Computed values

1. oxygen vacancy after addition of 2 H in the near-interface region of Al2O3 (amorphous) on In2O3(001) (bixbyite), 7.3 Å from interface 1, on the bixbyite In2O3 side: TASK (remark: one site in one model; the passivant doesn't stay bonded at the defect; an unsure charge correction; the same calculation in HSE06 missed its lab check) ε(+4/+2) − E_VBM of bixbyite In2O3 1.51 eV